compound; system; method; remark; result
amorphous HfO2 between Ti3AlC(001) electrodes; "O atom (bonded to 3 Hf at 1.99 to 2.04 Å; 2.5 Å from the defect's centre; 4.7 Å into the amorphous HfO2 from the electrode's outer plane) at an O vacancy (3.8 Å into the amorphous HfO2 from the electrode's outer plane) in a stack"; PBEsol ΔSCF on r2SCAN geometries; "atoms' shifts narrowly missed their lab check; one small model of the interface; the stack's own moments are left out; the oxide's binding energies are probably too high"; Fermi-level-referenced O 1s binding energy (calibrated with one measured line) 531.26 eV
Rh(111) (clean surface); ordered monolayer of the alkyne C8H6 (R-C≡CH → RCC* + ½ H2, R = phenyl), areal density 4.02 nm⁻², 2-molecule supercell; rev-vdW-DF2; "this kind of calculation missed its lab check; such changes were mostly too negative"; WF shift vs. uncoated substrate -1.47 eV